At the DFT (r2SCAN) level, a (100)-oriented surface of IrCr [Cmmm, no. 65] (8.6 Å film) (remark: doubtful) shows a calculated VBM–CBM gap of 0.00 eV.

At the hybrid DFT (HSE06) level, a (101)-oriented surface of InIr2Nb2 [P4/mbm, no. 127] (9.6 Å film) shows a calculated VBM–CBM gap of 0.00 eV.

According to r2SCAN+SOC, a (010)-oriented surface of RhV4 [C2/m, no. 12] (8.3 Å film) has a calculated VBM–CBM gap of 0.00 eV.

At the HISS+SOC level, AgBaSbSe3 [P21/m, no. 11] shows a calculated VBM–CBM gap of 1.56 eV.

At the hybrid DFT (HSE06) level, a slab cut parallel to the (010) plane of Sn2RuLa5 (about 12 Å thick (on the ordered crystal's own axes), with Y for the outermost La) shows a calculated VBM–CBM gap of 0.00 eV.

According to r2SCAN+SOC, the (10-10) surface of SrLa2 [P-3m1] (13.1 Å film) has a calculated VBM–CBM gap of 0.00 eV.

At the DFT (LDA) level, Zn2AgAu2Sr [P-3m1, no. 164] shows a calculated VBM–CBM gap of 0.00 eV.

At the r2SCAN+D3(BJ) level, Pt4SSe4Te3 [Pm, no. 6] shows a calculated VBM–CBM gap of 0.00 eV.

According to DFT (PBEsol), a (100)-oriented surface of PtKRbTe2 [Imm2, no. 44] (6.0 Å film) has a calculated VBM–CBM gap of 0.00 eV.

At the HSEsol level, Sc6Zn5Sn [Cmmm] shows a calculated VBM–CBM gap of 0.00 eV.

According to hybrid DFT (HSE06), a (100)-oriented surface of sodium chromate(VI) [I-42m, no. 121] (13.8 Å film) has a calculated VBM–CBM gap of 4.30 eV.

According to r2SCAN+SOC, the (100) surface of Sc2Pd2Sn [P4/mbm] (3.7 Å film) has a calculated VBM–CBM gap of 0.00 eV.

According to PBEsol+D3(BJ), Hg2ZnCdS4 [Cm] has a calculated VBM–CBM gap of 0.31 eV.

At the hybrid DFT (HSE06) level, a (100)-oriented surface of InPd3 [Pmmn, no. 59] (6.9 Å film) shows a calculated VBM–CBM gap of 0.00 eV.

At the r2SCAN+D3(BJ)-ATM level, PtPd3P2Te6 [P-3m1, no. 164] shows a calculated VBM–CBM gap of 0.00 eV.

At the DFT (r2SCAN) level, a (110)-oriented surface of AlAu2Ti [Fm-3m, no. 225] (4.5 Å film) shows a calculated VBM–CBM gap of 0.00 eV.